{"compound": "β-Si3N4", "system": "missing silicon atom adjacent to a missing nitrogen atom, charge 0, spin 1/2, on the N site with 3 Si at a mean 1.73 Å, about Cs symmetry, nucleus: N with 2 Si at 1.71 Å, with the most spin", "method": "r²SCAN on HSE06 geometries", "remark": "in a test radical the isotropic part was over 25% off the all-electron value", "¹⁴N isotropic hyperfine coupling constant [MHz]": 57.3, "b(¹⁴N) in A∥ = a + 2b [MHz]": 33.4}